Computed values

Ga$_4$SbP$_3$As$_2$ [Cm, #8] was studied in PBEsol, where its unit cell dimension a equals 12.75 Å, its b equals 3.949 Å, its c-axis lattice parameter equals 10.33 Å, its density equals 4.706 g/cm³, its mean NN distance equals 2.410 Å and its angle between the a and c axes of the conventional cell equals 119.2 degrees. In$_2$BiBr [Imm2, #44] was studied in PBEsol, where its unit cell dimension a equals 4.030 Å, its b equals 4.476 Å, its c-axis lattice parameter equals 13.33 Å, its density equals 7.162 g/cm³, its mean NN distance equals 2.948 Å and its shortest Br nearest-neighbour distance equals 3.011 Å. Ni$_3$Cu$_3$Sn$_2$ [Pmm2, #25] (+0.5% uniaxial strain along [001]) was studied in PBEsol, where its unit cell dimension a equals 4.267 Å, its b equals 5.331 Å, its c-axis lattice parameter equals 4.591 Å, its density equals 9.607 g/cm³, its mean NN distance equals 2.569 Å and its shortest Ni nearest-neighbour distance equals 2.535 Å. Within PBE+D3(BJ), Hf$_2$S$_2$TeSe [P3m1, #156] (-1.2% biaxial strain in the (0001) plane) is found to have a unit cell dimension a of 3.646 Å, a c-axis lattice parameter of 48.98 Å, a density of 7.394 g/cm³, a mean NN distance of 2.605 Å, a shortest Se nearest-neighbour distance of 2.663 Å and a maximum first-shell bond length around selenium of 2.668 Å.